First-principles data

## cubic Zr₆Co₈Ni₈Ga₇ (Fm3̄m)
DFT (PBE) results
enthalpy of formation: -0.47 eV/atom

## orthorhombic PbSrZr₂O₆ (Amm2)
r2SCAN meta-GGA results
remark: doubtful: it includes the strain energy of another functional's geometry
enthalpy of formation: -3.14 eV/atom